compound; system; theory; remark; result
cyclo[CH(SiI3)CHCHCHCH]* + * → cyclo[CH(SiI2)CHCHCHCH]* + I* on NiSi(111) (Ni/Si-terminated); -; rev-vdW-DF2; not checked against measurements; energy of reaction with all species adsorbed separately -1.58 eV
the reaction CH2CHCHO* + O* → CH2CHCO* + OH* on Ru(0001); -; RPBE//rev-vdW-DF2; not checked against measurements; energy of reaction with all species adsorbed separately 0.38 eV
surface decomposition of SiCl3CH3* to SiCl2CH3* + Cl* on the Si termination of CoSi2(111); -; r2SCAN+rVV10//rev-vdW-DF2; not checked against measurements; energy of reaction with all species adsorbed separately -0.82 eV
amorphous InGaZnO4 with 6.9 OH/nm²; "reaction HfCl4 → HfCl3* + Cl* at a full inhibitor layer of (dimethylamino)trimethylsilane (bound by SiMe3(NMe2) + H* → SiC3H9* + C2H7N; 3.4 per nm²), less one molecule per cell,, 1.16 nm² supercell"; optB88-vdW//r2SCAN+rVV10; "not checked against measurements; one patch of a glass that a learned potential made; the slab has a lower form"; reaction energy from the separated reactants to the adsorbed products -1.83 eV
amorphous Al2O3 with 7.2 OH/nm²; "reaction C4H10O3P* + H* → BuPO3H2 at a full inhibitor layer of butylphosphonic acid (bound by BuPO3H2 + OH* → PC4H10O3* + H2O; 5.4 per nm²), 1.11 nm² supercell"; ωB97M-V//r2SCAN+rVV10; "r2SCAN+rVV10 missed its lab check on layers' densities and losses; one patch of a glass that a learned potential made; other bonds change too; the slab has a lower form"; energy of reaction to the separated products 1.05 eV
the reaction SiF3CH3* → CH3* + SiF3* on Mo(110); -; optB88-vdW//rev-vdW-DF2; not checked against measurements; energy of reaction with all species adsorbed separately -0.95 eV
amorphous HfO2 with 6.7 OH/nm²; "reaction HfCl4 → HfCl3* + Cl* at a full inhibitor layer of aniline (bound by aniline + OH* → C6H6N* + H2O; 4.2 per nm²), 1.19 nm² supercell"; r2SCAN+rVV10; "not checked against measurements; one patch of a glass that a learned potential made; other bonds change too"; reaction energy from the separated reactants to the adsorbed products 0.81 eV
the reaction CHNH2* → CHNH* + H* on Cu(111); -; optB88-vdW//rev-vdW-DF2; not checked against measurements; energy of reaction with all species adsorbed separately 0.12 eV
amorphous MgAl2O4; reaction Mg-O + H2O → Mg-OH + H-O of one molecule with one Mg-O bond, at one 1.97 Å bond picked for a low transition state, with the attacked Mg bonded to 5 O, and the leaving O to 1 Al and 2 Mg at angles of 94° and 137° to the bond; r2SCAN+rVV10; "this method missed its lab check on reaction energies; a learned potential made the glass; other bonds change too; the search is unsure in glasses with a metal; the molecule falls apart with no barrier; the attacked bond doesn't fully break"; E(product) − E(empty glass) − E(free molecule) -0.61 eV
surface decomposition of HCN* to CN* + H* on the Si termination of TaSi2(10-12); -; optB88-vdW//rev-vdW-DF2; "not checked against measurements; the surface itself rearranges"; energy of reaction with all species adsorbed separately 0.37 eV
decomposition CH2CHCCH* → CHCHCCH* + H* over Si-terminated IrSi(011), indexed with b < a < c; -; optB88-vdW//rev-vdW-DF2; not checked against measurements; energy of reaction with all species adsorbed separately 0.08 eV
amorphous SiO2 with 4.1 OH per nm²; "reaction [C5H13O2Si]* + Mo(cht)(CO)3 → [C5H13O2Si]Mo(cht)(CO)2* + CO (Mo(cht)(CO)3 = tricarbonyl(cycloheptatriene)molybdenum) at a full inhibitor layer of trimethoxy(propyl)silane (bound by Si(nPr)(OMe)3 + H* → SiC5H13O2* + CH4O; 2.8 per nm²), 1.45 nm² cell"; ωB97M-V//r2SCAN+rVV10; "not checked against measurements; one patch of a glass that a learned potential made; the slab has a lower form"; "reaction energy from the separated reactants to the adsorbed products 0.70 eV; overall energy change of reaction from isolated reactants to isolated products 0.89 eV"